First-principles data

With r2SCAN+rVV10, we obtain for the reaction GeH4(g) → GeH3* + H* (dissociative adsorption; GeH3 goes to the P atom and H to the Ge atom) at the two atoms of one dimer (bare Ge and bare P) on clean Ge(001) 2×1 (lateral cell area of 2.56 nm²) (remark: this method missed its lab check on barriers) an activation barrier (from the adsorbed state) of 0.51 eV, a transition-state energy (relative to the separated reactants) of 0.18 eV and a reverse barrier of 1.53 eV. With rev-vdW-DF2//r2SCAN+rVV10, we obtain for the etch step *Sr + *OH + HF(g) → *Sr-F + H2O(g) (HF turning OH into H2O, with its F going to Sr; once the site has reacted with 1 HF) on bare tetragonal SrTiO3(001), SrO-ended (1.21 nm² cell) (remark: not checked against measurements; a higher saddle may lie on the way; a lower path may exist; the saddle covers only a later part of the step) an activation barrier (from the start of the path) of 0.22 eV, a transition-state energy (relative to the separated reactants) of -1.01 eV and an overall barrier (largest rise from any state to a later one, desorption included) of 0.94 eV. With RPBE//r2SCAN+rVV10, we obtain for the reaction SiH3Cl(g) → SiH2Cl* + H* (dissociative adsorption) at the two atoms of the upper terrace's last dimer (bare Si and bare Si) on clean Si(001)-2×1 with rebonded SB steps (4.73 nm² cell) (remark: r2SCAN+rVV10 missed its lab check on barriers; the steps were kept buckled, though a level form with spins is lower in some methods) an activation barrier (from the adsorbed state) of 0.00 eV, a transition-state energy (relative to the separated reactants) of 0.13 eV, a reverse barrier of 1.74 eV and an overall barrier (largest rise from any state to a later one) of 0.13 eV. Calculations on the reaction Ge-H* + Ge2H6 → Ge-GeH3* + GeH4 on H/Ge(100)-(2×1) at one H per dimer atom (slab cell with a surface area of 1.28 nm²) with rev-vdW-DF2//r2SCAN+rVV10 (remark: r2SCAN+rVV10 missed its lab check on barriers; a lower path may exist) yield an activation barrier (from the adsorbed state) of 1.90 eV and a transition-state energy (relative to the separated reactants) of 1.56 eV. With optB88-vdW//r2SCAN+rVV10, we obtain for the reaction O-H* + Ru(EtCp)(dmpd) → O-Ru(EtCp)* + Hdmpd (Ru(EtCp)(dmpd) = (2,4-dimethylpentadienyl)(ethylcyclopentadienyl)ruthenium) at a full inhibitor layer of acetic acid (bound by AcOH + OH* → C2H3O2* + H2O; 3.4 per nm²) on amorphous SiO₂ with 4.1 OH/nm² (slab cell with a surface area of 1.45 nm²) (remark: not checked against measurements; crowded by its periodic images; from a constrained structure, not a true saddle; one patch of a glass that a learned potential made; the slab has a lower form) an activation barrier (from the adsorbed state) of 1.72 eV. Calculations on the reaction Ru(C6H6)(chd) → Ru(chd)* + C6H6* (Ru(C6H6)(chd) = (benzene)(1,3-cyclohexadiene)ruthenium) at a full inhibitor layer of butanethiol (bound by BuSH → C4H9S* + ½ H2; 5.6 per nm²) on clean (100)-oriented TiN surface (slab cell with a surface area of 1.78 nm²) with rev-vdW-DF2//r2SCAN+rVV10 (remark: not checked against measurements; from a constrained structure, not a true saddle; its electronic state is in doubt; the inhibitors move aside, over an unknown barrier; the reference layer relaxed to a lower form) yield an activation barrier (from the adsorbed state) of 6.60 eV. With r2SCAN+rVV10, we obtain for the reaction Hacac → C5H7O2* + H* (by C-H scission; Hacac = acetylacetone (enol)) on bare Co(0001) surface (slab cell with a surface area of 0.84 nm²) (remark: this method missed its lab check on barriers) an activation barrier (from the adsorbed state) of 0.52 eV and a transition-state energy (relative to the separated reactants) of -0.83 eV. With HSE06-D3(BJ)//r2SCAN+rVV10, we obtain for the reaction O-H* + Mo(PhEt)2 → O-Mo(PhEt)(PhEt·H)* (Mo(PhEt)2 = bis(ethylbenzene)molybdenum) at a full inhibitor layer of (dimethylamino)trimethylsilane (bound by SiMe3(NMe2) + H* → SiC3H9* + C2H7N; 2.7 per nm²) on amorphous Al₂O₃ with 7.2 OH/nm² (slab cell with a surface area of 1.11 nm²) (remark: not checked against measurements; a spectator ligand has slipped on or left its metal; crowded by its periodic images; one patch of a glass that a learned potential made; the slab has a lower form) an activation barrier (from the adsorbed state) of 4.53 eV. With rev-vdW-DF2//r2SCAN+rVV10, we obtain for the reaction MoO2Br2 → MoOBr2* + O* on bare Ru(0001) (1.01 nm² cell) (remark: r2SCAN+rVV10 missed its lab check on barriers; a higher saddle may lie on the way; a lower path may exist; a structure isn't fully relaxed; the adsorbed molecule has a nearly broken bond) an activation barrier (from the adsorbed state) of 1.43 eV. Calculations on the reaction NH2* + H* → NH3(g) (recombinative desorption) at two neighbouring top atoms (Ga-NH2 and Ga-H) on otherwise H-terminated GaN(0001) slab with its in-plane lattice constants strained by −1.5% (H adatoms at 0.75 per surface atom, 1.02 nm² cell) with rev-vdW-DF2//r2SCAN+rVV10 (remark: r2SCAN+rVV10 missed its lab check on barriers; the surface rearranged as it relaxed) yield an activation barrier of 1.51 eV, a reverse barrier (from the adsorbed products) of 0.45 eV and an overall barrier (largest rise from any state to a later one, desorption included) of 2.71 eV. Calculations on the reaction Sn (second layer) + Ge (top layer) → Sn (top layer) + Ge (second layer) (direct exchange between the top two layers; the two bonded atoms swap places directly, with no adatom or vacancy to help) on clean Si(001)-2×1 whose outermost atomic layer is Ge (lateral cell area of 2.36 nm²) with RPBE//r2SCAN+rVV10 (remark: not checked against measurements; a bare dimer is flat rather than buckled in some state) yield an activation barrier of 0.96 eV, a reverse barrier of 1.22 eV and an overall barrier (largest rise from any state to a later one) of 1.08 eV. Calculations on the etch step *AlCl2 + *Cl → AlCl3(g) (the Al is an adatom, and takes Cl from the terrace) on Al(111) with a terrace Cl density of 5.4 per nm² (A = 1.10 nm² per surface cell) with rev-vdW-DF2//r2SCAN+rVV10 (remark: not checked against measurements) yield an activation barrier of 0.11 eV and an overall barrier (largest rise from any state to a later one, desorption included) of 1.01 eV. Calculations on the reaction NH2* + H2O2 → OOH* + NH3 (surface group's replacement) on amorphous Si2N2O with 1.7 NH2, 3.4 OH and 3.4 NH per nm² (lateral cell area of 1.18 nm²) with RPBE//r2SCAN+rVV10 (remark: not checked against measurements; its edge-sharing tetrahedra may be unusually reactive; one patch of a glass that a learned potential made) yield an activation barrier (from the adsorbed state) of 1.22 eV, a transition-state energy (relative to the separated reactants) of 1.00 eV and a reverse barrier (from an intermediate) of 1.26 eV. Calculations on the reaction H* + H* → H2(g) (recombinative desorption) at neighbouring atoms of two dimers in one row (Si-H and Sn-H) on H-covered Si(001)-2×1 (2.36 nm² cell) with r2SCAN+rVV10 (remark: this method missed its lab check on barriers) yield an activation barrier of 1.64 eV, a reverse barrier (from the adsorbed products) of 0.03 eV and an overall barrier (largest rise from any state to a later one, desorption included) of 1.69 eV. Calculations on the reaction O-Si(OEt)3* + H2O → O-Si(OH)(OEt)2* + EtOH (co-reactant's ligand exchange; following O-H* + Si(OEt)4 → O-Si(OEt)3* + EtOH; the grafted Si is bonded to one O of the surface) on amorphous InGaZnO₄ with 6.9 OH/nm² (lateral cell area of 1.16 nm²) with rev-vdW-DF2//r2SCAN+rVV10 (remark: r2SCAN+rVV10 missed its lab check on barriers; one patch of a glass that a learned potential made; the barrier may be largely the molecule's release from another site) yield an activation barrier (from the adsorbed state) of 1.28 eV, a transition-state energy (relative to the separated reactants) of 0.45 eV and a reverse barrier (from the adsorbed products) of 0.95 eV. With rev-vdW-DF2//r2SCAN+rVV10, we obtain for the etch step (*Ge)2GeCl2 + HCl(g) → (*Ge)GeCl3 + *GeH (HCl breaking the Ge-Ge back bond; once the site has reacted with 1 Cl2) on Si₀.₅Ge₀.₅(100)(2×1) with one Cl per dimer atom (at a site where one Ge atom starts bonded to Cl at 2.14, Cl at 2.25, Ge at 2.43, Ge at 2.53 Å, 1.22 nm² cell) (remark: r2SCAN+rVV10 missed its lab check on barriers; includes the strain of a crowded layer; one random arrangement of the alloy) an activation barrier (from the adsorbed state) of 1.06 eV, a transition-state energy (relative to the separated reactants) of 0.76 eV and a reverse barrier of 1.31 eV.